Calculations on Se substituting for Si at the Y3Si5(0001)/Si(111) interface (1.3 x 10^14 cm^-2) with HSE06 hybrid DFT (remark: a lone dopant may differ; an idealized interface; the same calculation in r2SCAN failed its lab check) yield an electron barrier height of 0.14 eV and a hole Schottky barrier height of 1.01 eV.
With r2SCAN+rVV10, we obtain for I-42d ZnSnP2 (100)/P-4m2 InGaP2 (001) [zincblende (100)], fit 2 a W_sep of 2.29 J/m^2, a minimum film–substrate interatomic distance of 2.35 angstrom and an interface dipole of -0.13 eV.
Calculations on crystalline Nb3Ta on amorphous Al2O3, interfacial oxygen 4.5 nm⁻² with r2SCAN meta-GGA (remark: a learned potential made the glass) yield an electrode work function (WF) after interface cleavage of 4.566 eV and an unrelaxed work of adhesion of 2.006 J/m^2.
With r2SCAN meta-GGA, we obtain for a-SiO2/largely crystalline HfO2 with a dipole layer of mixed oxide, 75% Pr plus 25% Zr (remark: a learned potential made the glass) a Vth change of -0.411 V, a thickness increase of 2.804 angstrom and a formation energy E_f per cation (crystalline oxide reference) of -0.261 eV.
Calculations on P2_13 CoSi (111)/P6_322 SrTa4O11 (11-20) with r2SCAN+rVV10 yield a shortest distance across the interface of 1.62 angstrom.
With r2SCAN+rVV10 with HSE06 band edges, we obtain for the Pnma Ca2SiO4 (100)/I-42d CuGaTe2 (110) heterointerface a hole barrier from Ca2SiO4 into CuGaTe2 of -2.41 eV and an electron barrier from CuGaTe2 into Ca2SiO4 of 2.32 eV.
With r2SCAN+rVV10, we obtain for P-3m1 SiTe2 (0001)/R-3m Sb2Te3 (0001) a shortest distance across the interface of 3.74 angstrom and an interface dipole of 0.15 eV.
With r2SCAN meta-GGA, we obtain for TiGa3 in contact with β-Ga2O3 (100) an interfacial energy γ of 0.92 J/m^2.
With r2SCAN+rVV10, we obtain for Pnma SrZrO3 (001)/WSe2 monolayer (remark: an idealized interface; this method failed its lab check) a high-frequency (clamped-ion) inverse interface capacitance of 8.5 m²/F and a frozen-ion interfacial contribution to the equivalent oxide thickness of 2.9 angstrom.
With r2SCAN+rVV10, we obtain for Li (110) on an AlF3 (11−20) substrate (remark: this method failed its lab check) a W_sep of 0.90 J/m^2, a W_ad (capped at 2γ_metal) of 0.90 J/m^2 and an equilibrium wetting angle θ_eq of 50 degrees.
With r2SCAN+rVV10, we obtain for Au (001) on a V2C (111) substrate a W_sep of 3.08 J/m^2, a W_ad (capped at 2γ_metal) of 2.79 J/m^2, an equilibrium wetting angle θ_eq of 0 degrees and an equilibrium interfacial distance d_0 of 1.24 angstrom.
With r2SCAN with hybrid band edges, we obtain for an amorphous Mg0.6Al0.4O1.2 gate dielectric on GaN (remark: a learned potential made the glass) a valence-band offset ΔE_v (barrier for holes) of 1.865 eV.
With r2SCAN meta-GGA, we obtain for Sb substituting for Si at the TiSi(001)/Si(111) interface (1.95 x 10^14 cm^-2) (remark: the Fermi level reaches a band edge; an idealized interface; this method failed its lab check) a ΔSBH for electrons (doped − undoped) of -0.23 eV.
Calculations on P4/mmm FePt (100)/Pm-3m KHgF3 (110) with r2SCAN+rVV10 yield a shortest distance across the interface of 2.01 angstrom and an interface dipole of -1.31 eV.
Calculations on the R-3m SrCeN2 (10-14)/I4/mmm Ba4As2O (001) heterointerface with r2SCAN+rVV10 with HSE06 band edges yield a hole barrier from SrCeN2 into Ba4As2O of -0.51 eV and an electron barrier from Ba4As2O into SrCeN2 of 0.33 eV.
With r2SCAN+rVV10, we obtain for Im-3m V (110)/F-43m LiAlGe (110) a shortest distance across the interface of 2.55 angstrom and an interface dipole of 1.35 eV.
Calculations on Pnnm Ti2Se (100)/Cmcm TiSi2 (010) with r2SCAN+rVV10 yield a W_sep of 3.63 J/m^2, a shortest distance across the interface of 2.51 angstrom and a contact potential of -0.42 eV.
Calculations on the Fdd2 Sr3P4 (010)/I4/mmm Ba4Sb2O (001) heterointerface with r2SCAN+rVV10 with HSE06 band edges yield a hole barrier from Sr3P4 into Ba4Sb2O of -0.24 eV and an electron barrier from Ba4Sb2O into Sr3P4 of 0.31 eV.
With r2SCAN meta-GGA, we obtain for Zr2Ni in contact with GaN (10-10) an interfacial energy γ of -0.83 J/m^2.
With r2SCAN meta-GGA, we obtain for PtBi2 on Si(110) an interfacial energy γ of 0.59 J/m^2.
With r2SCAN+rVV10, we obtain for Pmc2_1 ScAlN2 (010) [wurtzite (10-10)]/I4/mmm Ca4As2O (001) a W_sep of 1.23 J/m^2, a shortest distance across the interface of 2.48 angstrom and an interface dipole of -1.21 eV.
With r2SCAN+rVV10, we obtain for monolayer HfNBr stacked on monolayer phosphorene an E_b of 15.49 meV Å⁻², an interlayer distance d of 3.516 angstrom and an interface dipole of -0.104 eV.
With dielectric-dependent PBE0, we obtain for an amorphous Zr0.9Ta0.1O2.05 gate dielectric on 4H-SiC (remark: a learned potential made the glass) a computed energy gap of the insulator of 5.445 eV.
With r2SCAN+rVV10, we obtain for I-42d AgGaS2 (103)/I-42d AgGaSe2 (103) a W_sep of 1.33 J/m^2, a minimum film–substrate interatomic distance of 2.29 angstrom and an interface dipole of -0.37 eV.
With r2SCAN+rVV10 with HSE06 band edges, we obtain for the P3_121 GeO2 (10-10)/Cmce BaSiN2 (010) heterointerface a hole barrier from GeO2 into BaSiN2 of -3.95 eV and an electron barrier from BaSiN2 into GeO2 of -2.65 eV.
With r2SCAN+rVV10, we obtain for F-43m InAs (100)/Amm2 BaTiO3 (100) a W_sep of 0.74 J/m^2, a shortest distance across the interface of 2.24 angstrom and an interface dipole of 0.54 eV.
Calculations on the R-3m As (0001)/I4_1/amd HfSiO4 (101) interface with r2SCAN+rVV10 with HSE06 band edges (remark: this method failed a lab check: a barrier's change between two metals on one substrate) yield a barrier height Φ_Bn of 4.63 eV and a barrier height Φ_Bp of 2.66 eV.
With r2SCAN+rVV10 with HSE06 band edges, we obtain for P-1 HfZrO4(110) [baddeleyite (110)] on P42/mnm MnO2(100) a hole barrier from HfZrO4 into MnO2 of 0.28 eV and an electron barrier from MnO2 into HfZrO4 of 3.87 eV.
With r2SCAN+rVV10 with HSE06 band edges, we obtain for the Pnma Sb2Se3 (100)/P-1 Nb2Se9 (001) heterointerface a hole barrier from Sb2Se3 into Nb2Se9 of 0.25 eV and an electron barrier from Nb2Se9 into Sb2Se3 of 0.10 eV.
With r2SCAN meta-GGA, we obtain for largely disordered Y on amorphous Al2O3, interfacial oxygen 4.5 nm⁻² (remark: a learned potential made the glass) an electrode work function (WF) after interface cleavage of 3.317 eV.
With HSE06 with spin–orbit coupling, we obtain for the Zn0.125Mg0.875S0.3125Se0.6875–Hg0.125Zn0.6875Cd0.1875Se heterointerface, pseudomorphic on InP(001) an electron barrier from Zn0.125Mg0.875S0.3125Se0.6875 into Hg0.125Zn0.6875Cd0.1875Se of -0.899 eV, a hole barrier from Zn0.125Mg0.875S0.3125Se0.6875 into Hg0.125Zn0.6875Cd0.1875Se of -0.940 eV, a computed band gap of Zn0.125Mg0.875S0.3125Se0.6875 of 3.406 eV and a computed band gap of Hg0.125Zn0.6875Cd0.1875Se of 1.566 eV.
Calculations on I4_1md TaAs (001)/Pnnm Bi2O2S (021) with r2SCAN+rVV10 yield a shortest distance across the interface of 1.78 angstrom and an interface dipole of 0.78 eV.